crystal; symmetry; system; theory; result
C12H36Br2P4Tc; I-42m; at 2 GPa; DFT-HSE06; largest single-site spin moment (m_max) 0.855 μ_B
Fe-Co-Pt-Ni compound Fe2CoPt2Ni; P4mm, No. 99; -; DFT-r2SCAN; ΔHf -0.18 eV per atom